When Fm-3m SrS(100) on I-42d SiO2(001) is calculated with r2SCAN+rVV10, the work of separation is 0.50 J/m² and the dipole potential step across the interface is -1.47 eV. When LaFe2Al3 (P6/mmm) is calculated with r2SCAN, the 3p orbital population per Al atom (occupied states) is 2.4 and the occupied Al 3p band centre relative to EF is -3.16 eV. We ran r2SCAN+U on MnAsO4·H2O (C2/c) and found that its root-mean-square displacement of manganese atoms along a at 298 K is 0.077 Å, its square root of the b-axis mean-square displacement of Mn at 298 K is 0.076 Å, its root mean square atomic displacement (Mn, ∥ c, 298 K) is 0.075 Å, its root-mean-square displacement of hydrogen atoms along a at 298 K is 0.150 Å, its square root of the b-axis mean-square displacement of H at 298 K is 0.154 Å and its root mean square atomic displacement (H, ∥ c, 298 K) is 0.154 Å. We ran PBEsol on Fe7Pt (Im-3m) and found that its current-weighted MFP at room temperature is 31 nm and its current spin polarization (majority spin positive) is 78 %. When Y2Ru3Ga (R-3m) is calculated with r2SCAN with spin–orbit coupling, the MCA constant is 0.45 MJ/m³, the MAE is 0.10 meV per magnetic atom, the magnetocrystalline anisotropy field μ₀H_A is 5.2 T, the κ (magnetic hardness) is 3.45 and the theoretical maximum energy product is 9 kJ/m³. When the Mössbauer signal from 197Au nuclei in AuAs3 (Pmm2) is calculated with r2SCAN, the Au Mössbauer ΔEQ is 0.75 mm/s, the main component Vzz of the EFG tensor at Au is 7.10 ×10²¹ V/m² and the quadrupole asymmetry parameter for gold is 0.04. We ran r2SCAN with spin–orbit coupling on FeNi3Zn2 (P4/mmm) and found that its MCA constant is -0.44 MJ/m³ and its MAE is -0.063 meV per magnetic atom. When Tl2CdSnS4 (I-42m) is calculated with r2SCAN+rVV10, the root mean square atomic displacement (Tl, ∥ c, 298 K) is 0.185 Å, the rms vibrational amplitude of thallium in a direction perpendicular to c at 298 K is 0.206 Å, the root mean square atomic displacement (Cd, ∥ c, 298 K) is 0.103 Å, the rms vibrational amplitude of cadmium in a direction perpendicular to c at 298 K is 0.193 Å, the root mean square atomic displacement (Sn, ∥ c, 298 K) is 0.099 Å and the rms vibrational amplitude of tin in a direction perpendicular to c at 298 K is 0.129 Å. When R-3c AlF3(01-12)/F-43m InSb(110) is calculated with r2SCAN+rVV10 with HSE06 band edges (remark: this method missed its lab check), the conduction band offset (AlF3 relative to InSb) is 2.66 eV. When Mo on CdZnTe2(001) is calculated with r2SCAN with HSE06 band edges (remark: this method failed a lab check: a barrier's change between two contacts on one III–V crystal; this method failed a lab check: a barrier's change between two nitrides or other such compounds on Si or Ge), the p-type SBH is 0.56 eV. When a Nb-on-Ti substitution (NbTi) in Ca4TiN4 (P-1) (in the growth that favours it most) is calculated with r2SCAN with HSE06 band edges (remark: further charges may be stable), the defect formation energy of the +1 charge state for EF at the valence band edge is -2.18 eV. We ran r2SCAN with spin–orbit coupling on Y3FeC3 (Cmcm) and found that its MCA constant is 0.065 MJ/m³ and its MAE is 0.045 meV per magnetic atom. When Ti3TaCo2 (P4/mmm) is calculated with r2SCAN with spin–orbit coupling, the theoretical maximum energy product is 9 kJ/m³. We ran r2SCAN on Zr3NiPt2ZnAl2 (Amm2) and found that its main component Vzz of the EFG tensor at Pt is 40.2 ×10²¹ V/m² and its quadrupole asymmetry parameter for platinum is 0.07. We ran r2SCAN with HSE06 band edges on a N-on-O substitution (NO) in double perovskite Ba2MgMoO6 (remark: further charges may be stable) and found that its triple donor level (3+/2+) above Ev is 0.71 eV, its transition level (2+/1-) above Ev is 1.56 eV and its transition level (2+/1-) below Ec is 1.89 eV. We ran r2SCAN on Ba3Si6O9N4 (P3) (remark: signs depend on the cell's orientation) and found that its electro-optic tensor element r11 is 0.11 pm/V. We ran r2SCAN+rVV10 on K3Ce3PuS8 (R-3m) and found that its avg. Bader vol. (K) is 21.8 Å^3, its avg. Bader vol. (Ce) is 20.1 Å^3, its avg. Bader vol. (Pu) is 19.9 Å^3 and its avg. Bader vol. (S) is 35.0 Å^3. We ran HSE06 on a F-on-O substitution (FO) in B4 ZnO (remark: further charges may be stable) and found that its donor level (1+/0) above Ev is 2.49 eV. We ran r2SCAN on CoPd12Cu3 (P4/mmm) and found that its avg. Bader vol. (Co) is 10.9 Å^3, its avg. Bader vol. (Pd) is 15.2 Å^3 and its avg. Bader vol. (Cu) is 11.2 Å^3. We ran r2SCAN+rVV10 shifted to the HSE06 gap on C17H16N4 (Pc) and found that its n(589 nm) is 3.08. We ran r2SCAN with spin–orbit coupling on LaSc2Fe (P4/mmm) and found that its MCA constant is 0.18 MJ/m³ and its MAE is 0.10 meV per magnetic atom. We ran r2SCAN on La20Fe8C12Te7 (Fm-3m) and found that its cell volume per atom is 23.9 A^3/atom. When Ba2AgAu (Amm2) is calculated with r2SCAN, the main component Vzz of the EFG tensor at Au is 12.0 ×10²¹ V/m², the quadrupole asymmetry parameter for gold is 0.44, the magnitude of CQ(Au) is 159 MHz and the frequency of the uppermost Au NQR line is 82.2 MHz. We ran r2SCAN with HSE06 band edges on a Mn-on-Ca substitution (MnCa) in Ca2NF (Fd-3m) (in the growth that favours it most) and found that its defect formation energy of the +1 charge state for EF at the valence band edge is -0.93 eV and its defect formation energy of the 0 charge state for EF at the valence band edge is 0.72 eV. We ran r2SCAN with spin–orbit coupling on La2MnRh3Sb4 (P-4m2) and found that its μ_orb of Mn (spins ∥ c) is 0.019 μ_B and its orbital contribution to the Mn magnetic moment with spins oriented along the a axis is 0.024 μ_B. We ran r2SCAN on Ba3SrIr2O9 (P-3m1) and found that its magnitude of CQ(Ir) is 74.9 MHz and its frequency of the uppermost Ir NQR line is 37.4 MHz. When KAu3SeS (P3m1) is calculated with r2SCAN+rVV10, the main component Vzz of the EFG tensor at Au is -38.2 ×10²¹ V/m² and the quadrupole asymmetry parameter for gold is 0.14. When Bi7O4(PO4)4 (P-1) is calculated with r2SCAN, the ΔEf is -1.88 eV atom⁻¹. We ran r2SCAN on the Mössbauer signal from 197Au nuclei in Mg2AuGa3 (Pmm2) and found that its Au Mössbauer ΔEQ is 2.94 mm/s, its main component Vzz of the EFG tensor at Au is 27.6 ×10²¹ V/m² and its quadrupole asymmetry parameter for gold is 0.16. When CuAgAuZn2 (Cmcm) is calculated with r2SCAN, the main component Vzz of the EFG tensor at Au is -4.96 ×10²¹ V/m², the quadrupole asymmetry parameter for gold is 0.79, the magnitude of CQ(Au) is 65.6 MHz and the frequency of the uppermost Au NQR line is 36.0 MHz. When O vacancy in Ti3SnO7 (P21/m) (site 2e at 0.34 0.25 0.45) is calculated with DD-RSH-CAM (remark: further charges may be stable; By its imaginary polar vibration the perfect crystal would distort at 0 K, and these numbers are for the undistorted form), the transition level (2+/0) above Ev is 2.33 eV and the transition level (2+/0) below Ec is 0.77 eV. When P4/nmm SnO(001) on Pnma SnS(100) is calculated with r2SCAN+rVV10 with HSE06 band edges (remark: this method missed its lab check), the valence band offset (SnO relative to SnS) is 0.38 eV and the conduction band offset (SnO relative to SnS) is -0.51 eV.